With RPBE, we obtain for Cl diffusion along the coincidence interface of Rh(111) with O-terminated α-quartz SiO2(0001) (coincidence-site match of 13:4 surface cells, θ = 13.9°, SiO2 strain -1.5%, -1.5%) (remark: the same calculation in r2SCAN missed its lab check; an idealized interface) an energy of substitutional Cl relative to the lowest-energy Cl configuration there of 0.49 eV. Calculations on Cl diffusion along the (10-11)[1-210] symmetric tilt grain boundary in hcp Ru with DFT-PBEsol (remark: the same calculation in r2SCAN missed its lab check) yield an energy of substitutional Cl relative to the lowest-energy Cl configuration there of 0.00 eV, an excess energy of the Cl_Ru–V_Ru defect complex over the most favorable Cl state there of 0.86 eV and a relative energy of the Cl interstitial or interstitialcy, referenced to the most stable Cl state there of 1.63 eV.